DFT results

CH3CH2CH3(a) → CH3CH2CH2(a) + H(a) on the Mo(110) facet
functional: r2SCAN+rVV10//rev-vdW-DF2
remark: not checked against measurements
reaction energy relative to isolated adsorbed species, without coadsorbate interactions: -0.92 eV

clean Ru(0001), reaction HfCl4 → HfCl3* + Cl* at a full inhibitor layer of hexafluoroacetylacetone (enol) (bound by Hhfac → C5HO2F6* + ½ H2; 2.5 per nm²), 1.57 nm² supercell
functional: optB88-vdW//r2SCAN+rVV10
remark: not checked against measurements; the inhibitors move aside, over an unknown barrier
ΔE_rxn (separated reactants → adsorbed products): -0.49 eV